DFT results

Crystal & System & Method & Mn 3d share of the orbital emptied by vertical ionization [%] & C 2p share of the orbital emptied by vertical ionization [%] & O 2p share of the orbital emptied by vertical ionization [%] & H 1s share of the orbital emptied by vertical ionization [%] & Root-mean-square radius of the orbital emptied by vertical ionization [Å] \\
\hline
gaseous MnCp(CO)2(PH3) & name: dicarbonyl(cyclopentadienyl)(phosphine)manganese & ωB97M-V//ωB97X-D3(BJ) & 74 & 12 & 6 & 5 & 1.5 \\